Crystal  Symmetry  Theory  Chain–chain binding energy E_bind [meV/Å]
AuBrF  C2/m, no. 12  rev-vdW-DF2  319